Calculated properties

sulphotsumoite (Bi3Te2S) by r²SCAN+rVV10 -> unscreened plasma frequency 0.47 eV, √⟨v_F²⟩ 2.88 ×10⁵ m/s, ρ0λ product 740 ×10⁻¹⁶ Ω m², lowest Drude plasma frequency 0.32 eV, max. plasma freq. 0.53 eV, electrical resistivity times electron mean free path (ρ·λ) for transport along the best axis 588 ×10⁻¹⁶ Ω m²
YSnBi2 (P4/mmm) by r²SCAN+rVV10 -> unscreened plasma frequency 6.24 eV, √⟨v_F²⟩ 9.47 ×10⁵ m/s, ρ0λ product 12.9 ×10⁻¹⁶ Ω m², lowest Drude plasma frequency 5.06 eV, max. plasma freq. 8.11 eV, electrical resistivity times electron mean free path (ρ·λ) for transport along the best axis 8.24 ×10⁻¹⁶ Ω m²
Pd2Ni7Ca3 (R-3m) by DFT (r2SCAN) -> unscreened plasma frequency 3.19 eV, √⟨v_F²⟩ 3.25 ×10⁵ m/s, ρ0λ product 18.0 ×10⁻¹⁶ Ω m², lowest Drude plasma frequency 2.71 eV, max. plasma freq. 3.41 eV, electrical resistivity times electron mean free path (ρ·λ) for transport along the best axis 16.1 ×10⁻¹⁶ Ω m²
RhBa2O4 (I41/acd) by DFT (r2SCAN) -> unscreened plasma frequency 2.09 eV, √⟨v_F²⟩ 2.68 ×10⁵ m/s, ρ0λ product 32.5 ×10⁻¹⁶ Ω m², lowest Drude plasma frequency 0.27 eV, max. plasma freq. 2.55 eV, electrical resistivity times electron mean free path (ρ·λ) for transport along the best axis 21.8 ×10⁻¹⁶ Ω m²
Pt5Pd (Cmmm) by DFT (r2SCAN) -> unscreened plasma frequency 8.24 eV, √⟨v_F²⟩ 5.98 ×10⁵ m/s, ρ0λ product 4.76 ×10⁻¹⁶ Ω m², lowest Drude plasma frequency 7.44 eV, max. plasma freq. 8.90 eV, electrical resistivity times electron mean free path (ρ·λ) for transport along the best axis 3.94 ×10⁻¹⁶ Ω m²
Rh6MgSiAs3 (P-6m2) by DFT (r2SCAN) -> unscreened plasma frequency 3.15 eV, √⟨v_F²⟩ 3.70 ×10⁵ m/s, ρ0λ product 19.6 ×10⁻¹⁶ Ω m², lowest Drude plasma frequency 3.11 eV, max. plasma freq. 3.17 eV, electrical resistivity times electron mean free path (ρ·λ) for transport along the best axis 19.3 ×10⁻¹⁶ Ω m²
YbK3At6 (C2) by r²SCAN+rVV10 -> unscreened plasma frequency 0.34 eV, √⟨v_F²⟩ 0.88 ×10⁵ m/s, ρ0λ product 446 ×10⁻¹⁶ Ω m², lowest Drude plasma frequency 0.18 eV, max. plasma freq. 0.48 eV, electrical resistivity times electron mean free path (ρ·λ) for transport along the best axis 245 ×10⁻¹⁶ Ω m²
IrNiSi (Pnma) by DFT (r2SCAN) -> unscreened plasma frequency 3.00 eV, √⟨v_F²⟩ 2.51 ×10⁵ m/s, ρ0λ product 15.2 ×10⁻¹⁶ Ω m², lowest Drude plasma frequency 2.70 eV, max. plasma freq. 3.16 eV, electrical resistivity times electron mean free path (ρ·λ) for transport along the best axis 12.4 ×10⁻¹⁶ Ω m²
Y2RuGa3 (R-3m) by DFT (r2SCAN) -> unscreened plasma frequency 3.93 eV, √⟨v_F²⟩ 4.26 ×10⁵ m/s, ρ0λ product 14.5 ×10⁻¹⁶ Ω m², lowest Drude plasma frequency 3.54 eV, max. plasma freq. 4.12 eV, electrical resistivity times electron mean free path (ρ·λ) for transport along the best axis 13.7 ×10⁻¹⁶ Ω m²
ZnCaGe2 (P21/m) by DFT (r2SCAN) -> unscreened plasma frequency 4.72 eV, √⟨v_F²⟩ 9.21 ×10⁵ m/s, ρ0λ product 22.1 ×10⁻¹⁶ Ω m², lowest Drude plasma frequency 2.88 eV, max. plasma freq. 5.96 eV, electrical resistivity times electron mean free path (ρ·λ) for transport along the best axis 16.1 ×10⁻¹⁶ Ω m²
PdAu7 (Fm-3m) by DFT (r2SCAN) -> unscreened plasma frequency 6.92 eV, √⟨v_F²⟩ 10.7 ×10⁵ m/s, ρ0λ product 11.8 ×10⁻¹⁶ Ω m²
Ir2CoCr (Amm2) by DFT (r2SCAN) -> unscreened plasma frequency 4.36 eV, √⟨v_F²⟩ 3.50 ×10⁵ m/s, ρ0λ product 10.0 ×10⁻¹⁶ Ω m², lowest Drude plasma frequency 4.24 eV, max. plasma freq. 4.58 eV, electrical resistivity times electron mean free path (ρ·λ) for transport along the best axis 8.29 ×10⁻¹⁶ Ω m²
Ir5WSc2B2 (P4/mbm) by DFT (r2SCAN) -> unscreened plasma frequency 4.71 eV, √⟨v_F²⟩ 4.73 ×10⁵ m/s, ρ0λ product 12.0 ×10⁻¹⁶ Ω m², lowest Drude plasma frequency 1.99 eV, max. plasma freq. 7.66 eV, electrical resistivity times electron mean free path (ρ·λ) for transport along the best axis 4.93 ×10⁻¹⁶ Ω m²
Sc5La (R32) by DFT (r2SCAN) -> unscreened plasma frequency 2.03 eV, √⟨v_F²⟩ 1.72 ×10⁵ m/s, ρ0λ product 22.8 ×10⁻¹⁶ Ω m², lowest Drude plasma frequency 1.88 eV, max. plasma freq. 2.29 eV, electrical resistivity times electron mean free path (ρ·λ) for transport along the best axis 18.6 ×10⁻¹⁶ Ω m²
PtRh6Ru2 (C2/m) by DFT (r2SCAN) -> unscreened plasma frequency 6.28 eV, √⟨v_F²⟩ 4.44 ×10⁵ m/s, ρ0λ product 6.06 ×10⁻¹⁶ Ω m², lowest Drude plasma frequency 5.76 eV, max. plasma freq. 6.55 eV, electrical resistivity times electron mean free path (ρ·λ) for transport along the best axis 5.70 ×10⁻¹⁶ Ω m²
IrRuTiMg (F-43m) by DFT (r2SCAN) -> unscreened plasma frequency 5.46 eV, √⟨v_F²⟩ 5.01 ×10⁵ m/s, ρ0λ product 8.92 ×10⁻¹⁶ Ω m²